{"formula": "Al3 Mg2 Ni1", "sg": "P6₃/mmc, no. 194", "case": "neutral Ni monovacancy (VNi), 36-atom cell, from the pure elements", "xc": "r²SCAN+rVV10", "remark": "doubtful: it includes the strain energy of another functional's geometry", "defect formation energy [eV]": 2.4}
{"formula": "Nb4MoGe3", "sg": "C2/c", "case": "neutral Mo-on-Ge antisite (next to 2 Ge and 8 Nb), 32-atom cell", "xc": "DFT-PBEsol", "electronic density of states near the Fermi level (within about 0.4 eV) [states/eV per atom]": 0.575}
{"formula": "Pb3 S1 Se4 Sn2", "sg": "I4/mmm, no. 139", "case": "neutral Pb monovacancy (VPb) (next to 4 S and 2 Se), 30-atom cell, from the pure elements", "xc": "DFT (LDA)", "remark": "doubtful", "defect formation energy [eV]": 1.7}
{"formula": "Hf2ZrTi2S10", "sg": "P-3m1", "case": "neutral Ti vacancy, 45-atom cell", "xc": "r²SCAN+D3(BJ)", "average outward relaxation of the first-neighbor shell around the defect [Å]": -0.157, "largest displacement of a host atom [Å]": 0.815}
{"formula": "Mo1 Pd1 Ti1", "sg": "P4/nmm, no. 129", "xc": "DFT-HSE06", "electronic density of states near the Fermi level (within about 0.4 eV) [states/eV per atom]": 0.498}
{"formula": "C2 Mo3 N2 Ti1", "sg": "P3m1, no. 156", "case": "Si substitutional on C (SiC) (next to 3 Mo and 3 Ti), 1 in 8", "xc": "PBEsol+DMFT", "largest screened d-shell local moment in the paramagnetic phase [μ_B]": 0.205, "largest instantaneous d-shell magnetic moment [μ_B]": 1.740}
{"formula": "At1 O1 Tl3", "sg": "P6₃/mmc, no. 194", "case": "neutral H at an interstitial site (Hᵢ), 30-atom cell", "xc": "DD-r²SCANH", "theoretical largest spacing between adjacent energy levels near the Fermi level [eV]": 1.510, "theoretical gap between the highest occupied and lowest unoccupied levels [eV]": 1.510, "cell spin magnetic moment [μ_B]": 1}
{"formula": "Ge6 S1 Se1 Te4", "sg": "Pm, no. 6", "case": "neutral Se on the Ge site (SeGe) (next to 1 S), 24-atom cell", "xc": "DFT-r2SCAN", "average outward relaxation of the first-neighbor shell around the defect [Å]": 0.598, "largest displacement of a host atom [Å]": 0.610}